DFT results

r2SCAN+rVV10 predicts that a surface O atom (bonded to 3 Ti, and to Ta of the adsorbate; 0.5 Å below the adsorbate-free surface's top heavy atom) beside the adsorbed product of the step Ta(NMe2)5 → Ta(NMe2)4* + NMe2* on pristine (101) facet of anatase TiO2 (coverage 0.86 × 10¹⁴ cm⁻²) (remark: the product may have lower forms) has a shortest bond length O-Ti of 1.96 Å, a longest bond length O-Ti of 2.24 Å and a bond length O-Ta (to the adsorbate) of 2.46 Å. rev-vdW-DF2 on r2SCAN+rVV10 geometries predicts that the reaction Si-H + H2 → Si-H + H2 of one molecule with one Si-H bond in amorphous SiCN:H dielectric whose H atomic fraction is 21% (represented by Si46N32C26H28) (at a representative 1.49 Å Si–H bond, with the attacked Si coordinated by 1 H, 1 N and 2 C, and the leaving H by 1 Si) (remark: barely checked against measurements; the glass is a bond-switching model; other bonds change too; this glass's gap and easiest reactions may be those of defects; probably about 0.2 eV too low, to judge by coupled cluster on molecules) has a transition-state energy (relative to the free gas and the empty glass) of 2.53 eV and an activation barrier (from the molecule's lowest state beside the bond) of 2.36 eV. RPBE//r2SCAN+rVV10 predicts that the removal of one surface atom as Au(g) on initially clean Au(100) after adsorption of 17.8 S atoms per nm² (cell area 1.34 nm²) (remark: not checked against measurements; a rebuilt layer, which a real surface needn't reach; an upper bound) has a removal energy (at the easiest site found, with any ligands taken from the surface) of 3.26 eV. HSE06 ΔSCF on r2SCAN geometries predicts that a Zn atom (neighbours O at 1.85, 1.92 and 1.95 Å; nearest metal Ga at 2.64 Å; 2.34 Å from the defect) at an O vacancy (charge +2; the missing O was bonded to 1 Ga and 3 Zn; nearest metals Ga at 2.1 Å, Zn at 2.2 Å, Zn at 2.3 Å, Zn at 2.4 Å and Zn at 3.7 Å) in Ga-Zn-O in the amorphous phase (Ga:Zn at. ratio 1:1) (remark: not checked against measurements; a learned potential made the glass; without the cell's charged background, about 0.2 eV higher per unit of positive charge) has a core-level Zn 2p binding-energy shift (relative to its element's mean in the defect-free film) of 1.42 eV.